| compound | case | functional | remark | binding energy (positive if bound) relative to interstitial H 4.3 Å into the β-Ga2O3 (Fermi level at the VBM of β-Ga2O3) [eV] | binding energy (positive if bound) relative to interstitial H 4.3 Å into the β-Ga2O3 (Fermi level at mid-gap of β-Ga2O3) [eV] | binding energy (positive if bound) relative to interstitial H 4.3 Å into the β-Ga2O3 (Fermi level at the CBM of β-Ga2O3) [eV] |
|---|---|---|---|---|---|---|
| Al on Ga's site with added H near the interface of amorphous Al2O3 on β-Ga2O3(-201) | 2.3 Å into the β-Ga2O3 from interface 1 | HSE06 | one site in one model; its depth differs with its charge; not checked against measurements | 0.05 | 0.05 | 0.05 |